- Hf₄SiC₂Sb [#187]: r2SCAN plasma frequency ωp 4.90 eV, r.m.s. Fermi speed 5.95 ×10⁵ m/s, resistivity–mean free path product (ρλ) 12.6 ×10⁻¹⁶ Ω m², minimum plasma frequency 3.55 eV, maximum plasma frequency 5.45 eV, figure of merit ρλ along the optimal transport axis 10.6 ×10⁻¹⁶ Ω m²
- CaCu₄Al₂ [#139]: r2SCAN plasma frequency ωp 5.67 eV, r.m.s. Fermi speed 7.82 ×10⁵ m/s, resistivity–mean free path product (ρλ) 12.3 ×10⁻¹⁶ Ω m², minimum plasma frequency 4.99 eV, maximum plasma frequency 5.99 eV, figure of merit ρλ along the optimal transport axis 11.0 ×10⁻¹⁶ Ω m²
- Ta₂Ru₃Ga [#123]: r2SCAN plasma frequency ωp 3.75 eV, r.m.s. Fermi speed 3.74 ×10⁵ m/s, resistivity–mean free path product (ρλ) 14.9 ×10⁻¹⁶ Ω m², minimum plasma frequency 0.82 eV, maximum plasma frequency 4.55 eV, figure of merit ρλ along the optimal transport axis 10.1 ×10⁻¹⁶ Ω m²
- Ho₃Ni₆Si₂ [#229]: r2SCAN plasma frequency ωp 1.36 eV, r.m.s. Fermi speed 2.20 ×10⁵ m/s, resistivity–mean free path product (ρλ) 63.9 ×10⁻¹⁶ Ω m²
- ScMgNiGa [#216]: r2SCAN plasma frequency ωp 5.35 eV, r.m.s. Fermi speed 5.46 ×10⁵ m/s, resistivity–mean free path product (ρλ) 10.0 ×10⁻¹⁶ Ω m²
- Cu₄ZnIn [#216]: r2SCAN plasma frequency ωp 7.75 eV, r.m.s. Fermi speed 8.77 ×10⁵ m/s, resistivity–mean free path product (ρλ) 7.84 ×10⁻¹⁶ Ω m²
- Pd₄AuB [#15]: r2SCAN plasma frequency ωp 4.90 eV, r.m.s. Fermi speed 6.62 ×10⁵ m/s, resistivity–mean free path product (ρλ) 14.2 ×10⁻¹⁶ Ω m², minimum plasma frequency 4.24 eV, maximum plasma frequency 5.31 eV, figure of merit ρλ along the optimal transport axis 12.2 ×10⁻¹⁶ Ω m²
- FeAgAl₂ [#123]: r2SCAN plasma frequency ωp 4.76 eV, r.m.s. Fermi speed 6.39 ×10⁵ m/s, resistivity–mean free path product (ρλ) 14.6 ×10⁻¹⁶ Ω m², minimum plasma frequency 3.53 eV, maximum plasma frequency 5.27 eV, figure of merit ρλ along the optimal transport axis 12.2 ×10⁻¹⁶ Ω m²
- Y5Cu2Al [I4/mcm]: r2SCAN plasma frequency ωp 2.35 eV, r.m.s. Fermi speed 2.12 ×10⁵ m/s, resistivity–mean free path product (ρλ) 20.2 ×10⁻¹⁶ Ω m², minimum plasma frequency 2.26 eV, maximum plasma frequency 2.39 eV, figure of merit ρλ along the optimal transport axis 19.5 ×10⁻¹⁶ Ω m²
- Eu₂VSbO₇ [#46]: r2SCAN plasma frequency ωp 0.52 eV, r.m.s. Fermi speed 0.34 ×10⁵ m/s, resistivity–mean free path product (ρλ) 72.0 ×10⁻¹⁶ Ω m², minimum plasma frequency 0.33 eV, maximum plasma frequency 0.69 eV, figure of merit ρλ along the optimal transport axis 48.1 ×10⁻¹⁶ Ω m²
- La₂MgIr₃P₄ [#115]: r2SCAN plasma frequency ωp 4.02 eV, r.m.s. Fermi speed 5.74 ×10⁵ m/s, resistivity–mean free path product (ρλ) 18.2 ×10⁻¹⁶ Ω m², minimum plasma frequency 2.68 eV, maximum plasma frequency 4.54 eV, figure of merit ρλ along the optimal transport axis 14.5 ×10⁻¹⁶ Ω m²
- Sr₂GaSnSe₅ [#36]: r2SCAN+rVV10 plasma frequency ωp 1.81 eV, r.m.s. Fermi speed 2.87 ×10⁵ m/s, resistivity–mean free path product (ρλ) 46.3 ×10⁻¹⁶ Ω m², minimum plasma frequency 1.28 eV, maximum plasma frequency 2.27 eV, figure of merit ρλ along the optimal transport axis 28.2 ×10⁻¹⁶ Ω m²
- CrNi₁₄Ga [#123]: r2SCAN plasma frequency ωp 3.98 eV, r.m.s. Fermi speed 2.73 ×10⁵ m/s, resistivity–mean free path product (ρλ) 10.8 ×10⁻¹⁶ Ω m², minimum plasma frequency 3.35 eV, maximum plasma frequency 4.26 eV, figure of merit ρλ along the optimal transport axis 9.77 ×10⁻¹⁶ Ω m²
- Sc₆Zn₅Sn [#65]: r2SCAN plasma frequency ωp 2.77 eV, r.m.s. Fermi speed 2.64 ×10⁵ m/s, resistivity–mean free path product (ρλ) 19.4 ×10⁻¹⁶ Ω m², minimum plasma frequency 2.47 eV, maximum plasma frequency 2.92 eV, figure of merit ρλ along the optimal transport axis 17.3 ×10⁻¹⁶ Ω m²
- La₅Sn₂Se₂ [#64]: r2SCAN+rVV10 plasma frequency ωp 1.82 eV, r.m.s. Fermi speed 2.48 ×10⁵ m/s, resistivity–mean free path product (ρλ) 39.9 ×10⁻¹⁶ Ω m², minimum plasma frequency 1.32 eV, maximum plasma frequency 2.17 eV, figure of merit ρλ along the optimal transport axis 28.8 ×10⁻¹⁶ Ω m²
- CaAu₂InAl [#129]: r2SCAN plasma frequency ωp 5.37 eV, r.m.s. Fermi speed 7.88 ×10⁵ m/s, resistivity–mean free path product (ρλ) 14.1 ×10⁻¹⁶ Ω m², minimum plasma frequency 3.44 eV, maximum plasma frequency 6.11 eV, figure of merit ρλ along the optimal transport axis 11.0 ×10⁻¹⁶ Ω m²
- Ba₂GaSi [#38]: r2SCAN plasma frequency ωp 1.94 eV, r.m.s. Fermi speed 3.12 ×10⁵ m/s, resistivity–mean free path product (ρλ) 45.4 ×10⁻¹⁶ Ω m², minimum plasma frequency 0.97 eV, maximum plasma frequency 2.44 eV, figure of merit ρλ along the optimal transport axis 31.0 ×10⁻¹⁶ Ω m²
- PdAu₃Zn₄ [#51]: r2SCAN plasma frequency ωp 8.00 eV, r.m.s. Fermi speed 11.9 ×10⁵ m/s, resistivity–mean free path product (ρλ) 9.44 ×10⁻¹⁶ Ω m², minimum plasma frequency 7.83 eV, maximum plasma frequency 8.25 eV, figure of merit ρλ along the optimal transport axis 9.07 ×10⁻¹⁶ Ω m²
- Y3Pt4Al2 [C2/m]: r2SCAN plasma frequency ωp 3.95 eV, r.m.s. Fermi speed 4.91 ×10⁵ m/s, resistivity–mean free path product (ρλ) 16.6 ×10⁻¹⁶ Ω m², minimum plasma frequency 2.82 eV, maximum plasma frequency 5.16 eV, figure of merit ρλ along the optimal transport axis 10.8 ×10⁻¹⁶ Ω m²
- FeNp₂N₃ [#71]: r2SCAN plasma frequency ωp 2.89 eV, r.m.s. Fermi speed 2.69 ×10⁵ m/s, resistivity–mean free path product (ρλ) 19.5 ×10⁻¹⁶ Ω m², minimum plasma frequency 2.22 eV, maximum plasma frequency 3.84 eV, figure of merit ρλ along the optimal transport axis 14.5 ×10⁻¹⁶ Ω m²
- Hf₂ZrFe₉ [#166]: r2SCAN plasma frequency ωp 3.21 eV, r.m.s. Fermi speed 3.78 ×10⁵ m/s, resistivity–mean free path product (ρλ) 18.8 ×10⁻¹⁶ Ω m², minimum plasma frequency 2.91 eV, maximum plasma frequency 3.35 eV, figure of merit ρλ along the optimal transport axis 17.2 ×10⁻¹⁶ Ω m²
- Ba4Au2In [Cmmm]: r2SCAN plasma frequency ωp 2.86 eV, r.m.s. Fermi speed 3.72 ×10⁵ m/s, resistivity–mean free path product (ρλ) 24.6 ×10⁻¹⁶ Ω m², minimum plasma frequency 2.51 eV, maximum plasma frequency 3.21 eV, figure of merit ρλ along the optimal transport axis 21.6 ×10⁻¹⁶ Ω m²
- Sr₃Al₂Ge₃ [#63]: r2SCAN plasma frequency ωp 1.01 eV, r.m.s. Fermi speed 3.36 ×10⁵ m/s, resistivity–mean free path product (ρλ) 172 ×10⁻¹⁶ Ω m², minimum plasma frequency 0.76 eV, maximum plasma frequency 1.37 eV, figure of merit ρλ along the optimal transport axis 99.0 ×10⁻¹⁶ Ω m²
- MgZrGe [Pnma]: r2SCAN plasma frequency ωp 2.58 eV, r.m.s. Fermi speed 3.67 ×10⁵ m/s, resistivity–mean free path product (ρλ) 29.5 ×10⁻¹⁶ Ω m², minimum plasma frequency 2.28 eV, maximum plasma frequency 2.76 eV, figure of merit ρλ along the optimal transport axis 26.3 ×10⁻¹⁶ Ω m²